| Compound | System | Functional | Remark | Result |
|---|---|---|---|---|
| a bilayer of WSSe (Se-W-S from the bottom) on MoSe2 sliding from AbA BaB to AbA CbC stacking | sites lettered from the bottom, anions in capitals, strained to a common lattice | HSE06-D3(BJ) on r2SCAN+rVV10 geometries | not checked against measurements | electrostatic potential step change (top − bottom, in vacuum) 3.2 mV; switchable 2D polarisation (half the magnitude of the change in vertical dipole per unit area) 0.014 pC/m |
| vacuum-separated HfO₂ (001) slab containing 12 cation planes and constructed from the non-centrosymmetric orthorhombic structure (space group Pca2_1) | polar axis along c, 2 H₂O adsorbed on each surface and 1 H⁺ transferred from the positive to the negative surface per 26 Å² cell | r2SCAN+rVV10 | not checked against measurements | average nearest-neighbour bond length in cation plane 7 starting from the polarisation's positive face 2.132 Å; average nearest-neighbour bond length in cation plane 8 starting from the polarisation's positive face 2.132 Å; average nearest-neighbour bond length in cation plane 9 starting from the polarisation's positive face 2.131 Å; average nearest-neighbour bond length in cation plane 10 starting from the polarisation's positive face 2.131 Å; average nearest-neighbour bond length in cation plane 11 starting from the polarisation's positive face 2.131 Å; average nearest-neighbour bond length in cation plane 12 starting from the polarisation's positive face 2.128 Å |